DFT results

r2SCAN on r2SCAN+rVV10 geometries gives a surface Rh atom (bonded to 9 Rh, and to Al of the adsorbate; level with the adsorbate-free surface's top heavy atom; one of 2 alike) beside reacted AlMe2(OiPr) (split into C4H10AlO (on Rh) and CH3 (on Rh)) on bare Rh(111) (coverage 1.01 per nm²) (remark: other products may be lower) a ground-state QTAIM charge of Rh of -0.47 e and a Bader charge on core-ionised Rh, counting the hole's positive charge of -0.51 e.
r2SCAN+rVV10 gives single-atom Rh on a free-standing graphene monolayer with a C divacancy (at its landing site) a Bader partial charge of rhodium of 0.57 e, a Hirshfeld spin population of Rh, N↑ − N↓ of 0.57 Bohr magnetons, a net spin magnetization of 1 Bohr magnetons and a distance of closest approach between Rh and C atoms of 2.02 angstrom.
r2SCAN+rVV10 predicts that single Rh atom on freestanding monolayer 1H-MoS$_2$ with a V_Mo defect (at its landing site) has a Bader partial charge of rhodium of 0.43 e, a Hirshfeld spin population of Rh, N↑ − N↓ of 0.18 Bohr magnetons, a net spin magnetization of 3 Bohr magnetons and a distance of closest approach between Rh and S atoms of 2.17 angstrom.
r2SCAN meta-GGA predicts that an extra Rh atom in amorphous SiO2 (charge 0, mean over cells) (remark: a learned potential made the glass) has a q$_{Bader}$(Rh) at the migration saddle of 0.10 e, a M$_{tot}$ (migration transition state) of 1 Bohr magnetons, a nearest-neighbor distance of Rh at the transition state of migration of 2.27 angstrom and a deformation energy of the glass at the diffusion transition state of 0.73 eV.